Simulation summary

1. Al4Pt2Ti (#166), -0.75% biaxial strain in the (11-20) plane: PBEsol magnetization M 0.09 Bohr magnetons per atom
2. copper metavanadate (#38): HSE06 magnetization M 0.11 Bohr magnetons per atom
3. FeSi-type chromium monogermanide, at 3 GPa: HSE06 magnetization M 1.00 Bohr magnetons per atom
4. Al3BCo6Y2 (#187), -3% uniaxial strain along [0001]: HSE06 (remark: doubtful) magnetization M 0.69 Bohr magnetons per atom
5. In3Mg2MnS8 (#166), at 0.5 GPa: HLE17 magnetization M 0.29 Bohr magnetons per atom
6. 2H delafossite cuprous chromite, spins 90° spiral: PBEsol magnetization M 0.00 Bohr magnetons per atom
7. Ba2FePbN6 (P4/mmm): HSE06 magnetization M 0.34 Bohr magnetons per atom
8. Rh4Co5Ni (P-6m2): r²SCAN magnetization M 1.26 Bohr magnetons per atom
9. iron monoaluminide (#221), +2% uniaxial strain along [110], other dimensions held: r²SCAN+SOC (remark: doubtful: the run may have ended in a false, metastable or unconverged electronic or spin state) magnetization M 0.85 Bohr magnetons per atom
10. Mn2Pd3Ge (P-3m1), at 6 GPa: r²SCAN+rVV10 magnetization M 1.48 Bohr magnetons per atom
11. Al2CoHf2Ir2Ni (#115), +2% uniaxial strain along [100], other dimensions held: r²SCAN magnetization M 0.15 Bohr magnetons per atom
12. C2CuK2O6 (#43), at 3 GPa: HSE06 magnetization M 0.09 Bohr magnetons per atom
13. Fe2Pd5Ni2Si (P4/mmm): OFR2 magnetization M 0.87 Bohr magnetons per atom
14. ISSm (#166): LDA (VWN) magnetization M 1.67 Bohr magnetons per atom
15. Mn3Ni2Pd3Pt2 (#99): LDA magnetization M 1.19 Bohr magnetons per atom
16. PbMoF6 (Fm-3m): PBEsol magnetization M 0.25 Bohr magnetons per atom
17. FeMn (#166): LDA magnetization M 0.00 Bohr magnetons per atom
18. AgCo (#156), on the lattice of CoCu: r²SCAN magnetization M 0.85 Bohr magnetons per atom
19. vanadium monosulfide (#186), spins up-up-down-down: r²SCAN magnetization M 0.00 Bohr magnetons per atom
20. Pb2U (#65): HSE06 magnetization M 1.00 Bohr magnetons per atom
21. CoGe2Ni2Ti (#99), on the lattice of TiPdNi2Ge2: PBEsol (remark: doubtful: two programs disagree under PBEsol) magnetization M 0.36 Bohr magnetons per atom
22. AlCoFe (#107): PBEsol magnetization M 1.05 Bohr magnetons per atom
23. F3FeH6O3 (#160): PBEsol (remark: not the ground state) magnetization M 0.38 Bohr magnetons per atom
24. ordered MnGa0.2Al0.8 (#123): LAK magnetization M 1.68 Bohr magnetons per atom
25. CoCu3Pt2 (#47), +0.5% biaxial strain in the (001) plane: LDA magnetization M 0.38 Bohr magnetons per atom
26. Ba3Fe2GeO9 (#164), on the lattice of Ba3Fe2SnO9: r²SCAN magnetization M 0.55 Bohr magnetons per atom
27. iron vanadate (#12): AM05 (remark: not the ground state) magnetization M 0.76 Bohr magnetons per atom
28. CoFe3Ni7Pt (#47): BLYP magnetization M 1.26 Bohr magnetons per atom
29. Fe3Mn2 (#139): WC magnetization M 1.64 Bohr magnetons per atom
30. MgV3N (Pm-3m), on the lattice of MgTi3N: MS0 magnetization M 0.88 Bohr magnetons per atom
31. Cl2F6Fe (#148): r²SCAN+D3(BJ) magnetization M 0.22 Bohr magnetons per atom
32. AuCu3-type UPb3 (Pm-3m): PBEsol (remark: not the ground state) magnetization M 0.64 Bohr magnetons per atom